Calculated properties

Within PBE+D3, a (110) slab of Li2AuSn intermetallic (F-43m) (4.6 Å film) is found to have a density of electronic states g(E) within roughly 0.2 eV on either side of the Fermi level of 0.380 states/eV per atom.

Within PBE, MoN (P63/mmc) is found to have a density of electronic states g(E) within roughly 0.2 eV on either side of the Fermi level of 0.370 states/eV per atom.

A (001) slab of C54 TiSi2 (Fddd) (6.4 Å film) was studied in LDA, where its density of electronic states g(E) within roughly 0.2 eV on either side of the Fermi level equals 0.886 states/eV per atom.

Within PBEsol, the niobium titanium germanide NbTiGe2 (Cmmm) is found to have a density of electronic states g(E) within roughly 0.2 eV on either side of the Fermi level of 0.566 states/eV per atom.

The (11-20) surface of NbVC (P3m1) (4.5 Å film) was studied in WC, where its density of electronic states g(E) within roughly 0.2 eV on either side of the Fermi level equals 0.871 states/eV per atom.

AsNbS4 (Cm) was studied in LDA, where its density of electronic states g(E) within roughly 0.2 eV on either side of the Fermi level equals 0.176 states/eV per atom.

Within PBE, TaW (Cmmm) is found to have a density of electronic states g(E) within roughly 0.2 eV on either side of the Fermi level of 0.756 states/eV per atom and an average band velocity magnitude at EF of 6.341 10⁵ m/s.

A (0001) slab of D019 Fe3Ga (P6_3/mmc) (4.1 Å film) was studied in PBEsol, where its density of electronic states g(E) within roughly 0.2 eV on either side of the Fermi level equals 1.201 states/eV per atom, its DOS spin polarization near EF equals -61.22 % and its largest on-site spin moment equals 2.440 μ_B.